Calculated properties

Task: estimate the DFT-r2SCAN result for La3 P8 Ru8 (P4/mmm, tetragonal).
Answer: reflectance (450 nm) 45 %, reflectance (550 nm) 46 %, reflectance (633 nm) 44 % and reflectance (650 nm) 44 %

Q: What does DFT-r2SCAN give for La4 Pd2 Ru1 (C2/m, monoclinic)?
A: The reflectance (450 nm) is 49 %, the reflectance (550 nm) is 51 %, the reflectance (633 nm) is 55 % and the reflectance (650 nm) is 55 %.